DFT results

Calculations on an ultrathin sheet of MoWTe4 with revPBE (remark: doubtful: it includes the strain energy of another functional's geometry) yield an enthalpy of mixing from the two-dimensional end members MoTe2 and WTe2 of the same structure type of 0.011 meV/atom.